Simulation summary

Ni3Ga7 (Im-3m) was studied in DFT (PBE), where its shear modulus equals 46 GPa and its Young's modulus equals 119 GPa.

Within r2SCAN meta-GGA, orthorhombic CaAgP (No. 62) (gap: HSE06, wavelength: 589, thickness: 500) is found to have a theoretical Kane energy of the transition across the least direct gap of 1.01 eV.